We ran RPBE//r2SCAN+rVV10 on the reaction Ti* + GeCl4(g) → [1 Ge in Ti's place]* + TiCl4(g) at a top Ti atom (originally bonded to 5 O) on pristine rutile TiO2(110) (in-plane supercell area: 1.15 nm2) (remark: not checked against measurements; sensitive to the slab's thickness) and found that its reaction energy of the conversion is 0.88 eV.